First-principles data

crystal & case & functional & remark & result \\
\hline
Cu substituting for Al at the metastable form of the coincidence interface of Al-terminated θ-CuAl2(001) with Ta-terminated WC-type TaN(0001) & one antisite atom per 1.08 nm², matched at 3:15 surface cells, rotated by 15°, TaN strained by 0.1% and -3.7% & r2SCAN & this method missed its lab check; an idealized interface, with no sites tried inside the TaN; the clean interface may be only metastable; the host has moments that may be an artifact; the conductor would break within itself first; the fracture surfaces are metastable & ΔW_sep per antisite (Rice–Wang), antisite on the TaN fracture surface, negative if embrittling -0.81 eV; change in work of separation normalized by interface area, antisite atom on the TaN fracture surface -0.12 J/m2 \\
aluminum on Sc sites in the Al3Sc(111) / N-terminated TiN(111) coincidence interface & one antisite atom per 0.87 nm², matched at 1:4 surface cells, rotated by 0°, TiN strained by -3.4% and -3.4% & r2SCAN & this method missed its lab check; an idealized interface, with no sites tried inside the TiN; may not be fully relaxed; the conductor would break within itself first & ΔW_sep per antisite (Rice–Wang), antisite on the Al3Sc fracture surface, negative if embrittling 0.34 eV; change in work of separation normalized by interface area, antisite atom on the Al3Sc fracture surface 0.06 J/m2 \\